## triclinic Be10ZnCdO12 in P1, #1
HSE06@PBE results
calculated energy band gap: 5.01 eV

## α-Zn3P2 in P42/nmc, #137, (100) biaxial strain, ε∥ = +2%, ε⊥ = 0
DFT-PBEsol results
calculated energy band gap: 0.16 eV
experiment: unstrained Zn3P2 (P42/nmc): band gap = 1.5 eV (300 K, direct)

## tetragonal MgZnSe2 in P-4m2, #115
DFT-PBEsol results
calculated energy band gap: 1.76 eV

## SnIn in Fd-3m
DFT (r2SCAN) results
calculated energy band gap: 0.00 eV
experiment: SnIn (phase not stated): band gap = 0 eV (a metal, no gap)

## tetragonal Mn4AuZn3 in P4/mmm, #123
LDA (VWN) results
calculated energy band gap: 0.00 eV

## MgSiO3 in R3c
DFT-PBEsol results
calculated energy band gap: 5.42 eV
experiment: MgSiO3 (enstatite, Pbca): band gap = 8.8 eV (300 K, normal-incidence specular reflectance)

## 4H-SiC in P63mc, started as P63mc (form 2)
DFT (r2SCAN) results
calculated energy band gap: 2.60 eV
experiment: band gap = 3.2 eV (4H, 298 K)

## monoclinic LuScSi2O7 in C2, #5, at 8 GPa
mBJ results
calculated energy band gap: 6.20 eV